Calculated properties

Calculations on gaseous TaO(NH2)3 (name: triamidooxotantalum) with CCSD(T)//ωB97X-D3(BJ) (remark: not checked against measurements) yield a first vertical ionization energy of 9.10 eV and an AIE of 8.98 eV.
Calculations on In_Ga in monoclinic Ga2O3 (neutral defects on octahedrally coordinated Ga sites at 1×10²⁰ cm⁻³) with HSE06 (partly with r²SCAN force constants) + T-matrix and Boltzmann transport (remark: the same calculation in r2SCAN missed its lab check) yield an avg. phonon-defect relaxation rate 1/τ_def (f = 1.5 THz) of 0.68 ns⁻¹, an avg. phonon-defect relaxation rate 1/τ_def (f = 2 THz) of 3.0 ns⁻¹, an avg. phonon-defect relaxation rate 1/τ_def (f = 3 THz) of 38 ns⁻¹, an avg. phonon-defect relaxation rate 1/τ_def (f = 4 THz) of 43 ns⁻¹ and an avg. phonon-defect relaxation rate 1/τ_def (f = 6 THz) of 30 ns⁻¹.
With PBEsol ΔSCF on r²SCAN+rVV10 geometries, we obtain for a Y atom (bonded to 15 C, and to O of the surface) of intact adsorbed Y(MeCp)3 on (101) surface of α-cristobalite SiO2 with a single-silanol density of 4.9 nm⁻² (coverage 0.61 × 10¹⁴ cm⁻²) (remark: not checked against measurements; less sure for a transition metal in a compound) a core-level Y 3d5/2 binding-energy shift (relative to Y bonded to 15 C in gaseous Y(MeCp)3) of -0.38 eV.
With r²SCAN+rVV10, we obtain for the perovskite modification of YScO3 (orthorhombic Pnma, fully relaxed, pseudocubic setting with a ≤ b ≤ c) (remark: this method missed its lab check) a soft-mode wavenumber along a of 191 cm-1, a soft-mode frequency ωs in the b direction of 191 cm-1, a soft-mode wavenumber along c of 119 cm-1, a ratio of the soft-mode dielectric strength to the ionic permittivity along a of 0.27, a soft-mode fraction of the ionic dielectric constant along b of 0.27 and a proportion of the ionic dielectric response along c arising from the soft phonon of 0.68.